## Fr2WOCl5 (I4mm), (100)-oriented surface, film thickness 10.7 Å
HISS results
work function Φ: 4.92 eV

## LaScRhSi2 (I-4m2), Sn_Si center, site fraction 1/10
PBEsol results
density of states within about 0.4 eV of the Fermi energy: 0.424 states/eV per atom

## TiNb3Co7Cu (Cm), neutral Co vacancy (next to 6 Co), 36-atom cell
PBEsol results
density of states within about 0.4 eV of the Fermi energy: 1.332 states/eV per atom
spin polarization near the Fermi level: -5.09 %
total spin moment ms of the cell: 3.796 Bohr magnetons
maximum atom-resolved spin moment: 0.699 Bohr magnetons

## Sc2MnRh3 (P-3m1)
AM05 results
remark: doubtful: it includes the strain energy of another functional's geometry
formation energy per atom: -0.71 eV/atom

## MgZn5O6 (P-4m2), neutral Mg vacancy, 48-atom cell, from the pure elements
LDA results
remark: doubtful: it includes the strain energy of another functional's geometry
defect formation energy: 8.62 eV

## Sn5Ge3O8 (Pmm2), sheet, layer count 2
rev-vdW-DF2 results
remark: doubtful
valence band maximum below the vacuum level: 4.67 eV

## Mg2RhSi (P63/mmc), neutral v_Rh center, 32-atom supercell, elemental reference states
r²SCAN+D3(BJ)-ATM results
remark: doubtful
defect formation energy: 3.86 eV

## Y4SiSeS2 (P2/m), N_S center (site 1 of 2), 12.5% N doping
r2SCAN results
density of states within about 0.4 eV of the Fermi energy: 0.295 states/eV per atom